Calculated properties

With RPBE on rescaled rev-vdW-DF2 geometries, we obtain for inward hopping of O atoms at the NiSi(111) surface with Ni/Si termination (in the b < a < c setting, O surface density 1.3 atoms/nm², from the most stable site in the top 2.15 Å to the most stable site 2.15 to 4.3 Å below the surface) (remark: not checked against measurements; a host atom moved far off its site; metastable, as a structure with a displaced host atom lies over 1 eV lower; the saddle leads to a state with a displaced host atom; not the effective barrier, as the route passes a lower minimum that would trap the atom) a saddle-point energy relative to the initial site, ZPE not included of 0.38 eV.

Calculations on outward migration of atomic phosphorus at the silicon-terminated (111) surface of CoSi2 (2.0 P nm⁻², initial state: lowest-energy site 2.58–5.16 Å deep, final state: lowest-energy site ≤ 2.58 Å deep) with BEEF-vdW on rescaled rev-vdW-DF2 geometries (remark: not checked against measurements; the thin clean slab is slightly more stable with its upper planes slid; metastable, as a structure with a displaced host atom lies over 1 eV lower; a whole plane shifted sideways, so it may depend on the slab's size; the saddle leads to a state with a displaced host atom; not the effective barrier, as the route passes a lower minimum that would trap the atom) yield a saddle-point energy relative to the initial site, ZPE not included of 0.64 eV.

With RPBE on rescaled rev-vdW-DF2 geometries, we obtain for outward diffusion of H at the Ir(111) surface (the most weakly bound atom of an adsorbed layer of 10.3 H atoms/nm² (6 per cell), with the others left on the surface, from its most stable site 2.15 to 4.3 Å deep to that up to 2.15 Å deep) (remark: not checked against measurements; not the effective barrier, as the route passes a lower minimum that would trap the atom) a saddle-point energy relative to the initial site, ZPE not included of 0.28 eV.

Calculations on inward diffusion of F at the Si-terminated hexagonal MoSi2(10-11) surface (the most weakly bound atom of an adsorbed layer of 9.8 F atoms/nm² (7 per cell), with the others left on the surface, from its most stable site on the surface to that up to 2.15 Å deep) with BEEF-vdW on rescaled rev-vdW-DF2 geometries (remark: not checked against measurements; metastable, as a structure with a displaced host atom lies lower; a whole plane shifted sideways, so it may depend on the slab's size; the saddle leads to a state with another adatom moved; not the effective barrier, as the route passes a lower minimum that would trap the atom) yield a saddle-point energy relative to the initial site, ZPE not included of 4.09 eV.